Computed values

PBEsol ΔSCF on r2SCAN+rVV10 geometries gives a surface Cu atom (bonded to 8 Cu, and to Cl of the adsorbate; 0.1 Å above the adsorbate-free surface's top heavy atom; one of 5 alike) beside reacted SiH2Cl2 (split into ClH2Si (on Cu) and Cl (on Cu)) on Cu(100) (clean surface) (surface coverage 0.99 nm⁻²) (remark: its lab check passed, but had no case like this; other products may be lower) an E_B(Cu 2p3/2) (E_F = 0, calibrated to one experimental line) of 932.52 eV and a binding energy offset of the copper 2p3/2 photoemission peak from the substrate's own peak of -0.29 eV.